DFT results

When a neutral I monovacancy (VI) in LiNi2IO6 (space group R3, rhombohedral) (40 atoms/cell) is calculated with r²SCAN (remark: doubtful: the run may have ended in a false, metastable or unconverged electronic or spin state), the total spin magnetic moment of the cell is 3 μB. We ran LDA on a neutral Na interstitial (Na_{i}) in Na2ZrF6 (sodium hexafluorozirconate) (space group P-31m, trigonal) (27 atoms/cell) and found that its total spin magnetic moment of the cell is 0.988 μB and its maximum local spin moment is 0.241 μB. We ran r²SCAN on N on the O site (NO) (site 4 of 6) in In2CrMnO6 (space group P1, triclinic) (1 of 18 replaced) and found that its total spin magnetic moment of the cell is 20 μB and its maximum local spin moment is 3.491 μB. We ran r²SCAN on Sn substituting for Nb in palmierite-type Ba3Nb2O8 (space group R-3m) (1 in 4) and found that its total spin magnetic moment of the cell is 1 μB and its maximum local spin moment is 0.281 μB. When Cr substituting for Ru in LaRuSbO6 (space group P312) (1 in 6) is calculated with r²SCAN+rVV10, the total spin magnetic moment of the cell is 14 μB and the maximum local spin moment is 2.562 μB. When F substituting for O (3-fold site) in orthorhombic CuGeO3 (space group Pmma) (1 in 18) is calculated with rVV10 (remark: not the ground state), the total spin magnetic moment of the cell is 5 μB and the maximum local spin moment is 0.622 μB. We ran LDA on Fe on the Cd site (FeCd) in α-cadmium diphosphide (1 of 8 replaced) and found that its total spin magnetic moment of the cell is 4 μB and its maximum local spin moment is 2.959 μB. We ran EV93 on Mo on the Mg site (MoMg) in ilmenite-type magnesium metagermanate (1 of 8 replaced) and found that its total spin magnetic moment of the cell is 2.074 μB and its maximum local spin moment is 1.851 μB. When N substituting for O (site 1 of 3) in PbSnO3 (space group C2/c) (1 in 24) is calculated with GGA-PBEsol, the total spin magnetic moment of the cell is 1 μB and the maximum local spin moment is 0.449 μB. When Nb on the Ge site (NbGe) in zinc metagermanate ilmenite (1 of 8 replaced) is calculated with rSCAN, the total spin magnetic moment of the cell is 0.926 μB and the maximum local spin moment is 0.740 μB. We ran r²SCAN on a neutral Rh vacancy (next to 4 Co and 8 Rh) in FeRh4Co (space group Pmmm) (48-atom cell) (remark: doubtful) and found that its total spin magnetic moment of the cell is 5.454 μB. When a neutral I monovacancy (VI) (site 3 of 3) in Y2I3 (space group C2/m, monoclinic) (30 atoms/cell) is calculated with MS0, the total spin magnetic moment of the cell is 1 μB and the maximum local spin moment is 0.183 μB.